FrAu2CuSe2 (space group C2/m) by GGA-PBEsol -> volume 31 Å³ per atom